We ran SevenNet-0 (machine-learned potential) on Sr3ZrTi2O9 (P-3m1) (+1.5% strain applied along the [0001] axis) and found that its strain energy per atom is 1.665 meV atom⁻¹ and its σ (uniaxial, tension positive) is 2.766 GPa. When ordered Cd0.5Zn0.5S (P3m1) (-1.2% (10-10) biaxial strain) is calculated with Stillinger-Weber (force field), the strain energy per atom is 3.071 meV atom⁻¹ and the mean in-plane stress (negative in compression) is -1.896 GPa. When PbCdSSe (R3m) (at 1 GPa) is calculated with revPBE+D3(BJ), the directionally averaged hole effective mass (harmonic mean) is 0.442 m_e. When NbW3Se4Te4 (Pm) (+3% shear strain between [010] and [100]) is calculated with PBE+D3(BJ), the calculated bandgap is 0.00 eV. When MgZn2O3 (Cm) (+1.5% (001) biaxial strain) is calculated with LDA, the V/N is 11.5 Å³ per atom. We ran SevenNet-l3i5 (machine-learned potential) on PbSrRu2O6 (Imm2) (remark: without LO-TO splitting) and found that its highest-frequency Γ mode without LO–TO splitting is 545 cm-1. When Mo4Te3 (R-3m) (-0.8% biaxial strain in the (0001) plane) is calculated with PBE, the unit-cell edge length a is 3.281 angstrom, the lattice parameter c is 44.67 angstrom, the density is 9.172 g/cm³, the average nearest-neighbor distance is 2.670 angstrom, the d_min(Te–first shell) is 2.721 angstrom and the longest Te bond length in the first coordination shell is 3.281 angstrom. When hcp Cu (+2% (11-20) biaxial strain) is calculated with MEAM (force field), the strain energy per atom is 6.737 meV atom⁻¹ and the mean in-plane stress (negative in compression) is 4.555 GPa. When MgTi2O5 (Cmc2_1) is calculated with revPBE (remark: doubtful: it includes the strain energy of another functional's geometry), the relative energy E_rel (reference: Cmcm structure) is 22.01 meV atom⁻¹. We ran HSE06 on anatase HfO2 and found that its calculated bandgap is 6.12 eV. Measurements on HfO2 (amorphous) find a band gap of 5.7 eV (electron energy loss spectroscopy). When YLaAl2O6 (P-3m1) is calculated with HSE06@PBE, the calculated bandgap is 5.16 eV. When CrAlB3 (Cm) (-3% (001) biaxial strain) is calculated with MACE-MPA-0 (machine-learned potential), the strain energy per atom is 25.99 meV atom⁻¹ and the mean in-plane stress (negative in compression) is -16.37 GPa. When a sheet of Sn3Ge5S4Se4 (+2% biaxial strain in its plane) is calculated with HSE06 (remark: doubtful), the IP is 5.10 eV. We ran AM05 on KCoO4 (I41/a) and found that its maximum spin magnetic moment on a single atom is 0.873 Bohr magnetons. We ran PBEsol on HfSi5N8 (R-3m) (constrained to the GeSi5N8 lattice) and found that its calculated direct gap Eg,dir is 1.642 eV. When VW2NbS8 (Pmm2) is calculated with optB88-vdW, the electronic DOS in a window of about ±0.4 eV centered on the Fermi energy is 0.377 states/eV per atom, the spin polarisation near the Fermi level is -4.61 % and the maximum spin magnetic moment on a single atom is 0.333 Bohr magnetons.